## Ba2LaSbO6 in R-3
r2SCAN results
rise of pressure for each kelvin at fixed volume and 300 K by r2SCAN: 3.16 MPa/K
absolute value of the change of pressure for each kelvin at fixed volume and 300 K by r2SCAN: 3.16 MPa/K

## CaAl2Sb2O7 in R32
r2SCAN results
rise of pressure for each kelvin at fixed volume and 300 K by r2SCAN: 1.23 MPa/K

## AcB2C2 in P4/mbm
r2SCAN results
rise of pressure for each kelvin at fixed volume and 300 K by r2SCAN: 2.06 MPa/K

## AlGe3Si6 in I-4m2
r2SCAN results
rise of pressure for each kelvin at fixed volume and 300 K by r2SCAN: 0.83 MPa/K

## calcium lead telluride (CaPb3Te4) in Pm-3m
r2SCAN results
rise of pressure for each kelvin at fixed volume and 300 K by r2SCAN: 2.60 MPa/K

## MoAsP in Cmc21
r2SCAN results
rise of pressure for each kelvin at fixed volume and 300 K by r2SCAN: 3.17 MPa/K

## Al3B4N in Cm
r2SCAN results
rise of pressure for each kelvin at fixed volume and 300 K by r2SCAN: 2.98 MPa/K

## Na2ZnSiSe4 in I-42m
r2SCAN+rVV10 results
rise of pressure for each kelvin at fixed volume and 300 K by r2SCAN: 2.79 MPa/K
adiabatic warming under pressure at 300 K by r2SCAN with dispersion forces: 14.5 K/GPa

## rock-salt lanthanum antimonide
r2SCAN+rVV10 results
rise of pressure for each kelvin at fixed volume and 300 K by r2SCAN: 1.59 MPa/K

## zirconium monogermanide in Fm-3m
r2SCAN+rVV10 results
rise of pressure for each kelvin at fixed volume and 300 K by r2SCAN: 2.63 MPa/K

## Rb4BeP2 in R-3m
r2SCAN+rVV10 results
rise of pressure for each kelvin at fixed volume and 300 K by r2SCAN: 1.26 MPa/K
adiabatic warming under pressure at 300 K by r2SCAN with dispersion forces: 20.2 K/GPa

## wurtzite AlP in P63mc
r2SCAN results
rise of pressure for each kelvin at fixed volume and 300 K by r2SCAN: 0.92 MPa/K

## sodium indium sulfide (NaInS2) in R-3m
r2SCAN results
rise of pressure for each kelvin at fixed volume and 300 K by r2SCAN: 2.80 MPa/K
thermal expansion along the least expanding axis at 300 K by r2SCAN: 15.1 10⁻⁶/K

## SrHgPb in P63mc
r2SCAN results
rise of pressure for each kelvin at fixed volume and 300 K by r2SCAN: 2.67 MPa/K

## wurtzite beryllium oxide
r2SCAN results
rise of pressure for each kelvin at fixed volume and 300 K by r2SCAN: 3.07 MPa/K